DFT results

DFT-PBE run on ordered Hf0.5Ti0.5O2 (Pc, No. 7) finished: mean distance from Ti to its 7 nearest neighbours = 2.138 Å